DFT results

PBEsol run on nickel nitride (Ni4N) [P-43m, cubic], +2% biaxial strain in the (001) plane, other dimensions held finished: mean distance to the nearest neighbour = 1.749 Å, shortest distance from N to its first shell of neighbours = 1.749 Å, longest distance from N to its first shell of neighbours = 1.749 Å